First-principles data

Task: estimate the r²SCAN+rVV10 result for the reaction Al(NMe2)2* + F* → Al vacancy + AlF(NMe2)2(g) at a top Al atom (originally bonded to 6 F) on α-AlF3(01-12), six-coordinated site (in-plane supercell area: 1.92 nm2) (remark: not checked against measurements; a state may be metastable).
Answer: desorption energy of the etch product 5.27 eV